Computed values

With r2SCAN meta-GGA, we obtain for the W_In–Al_In complex in bixbyite diindium trioxide (Ia-3) (charge state +3, C1 symmetry) a shortest Al–O bond length at the defect of 1.822 Å and a total magnetic moment (spin contribution) of 0 μ_B.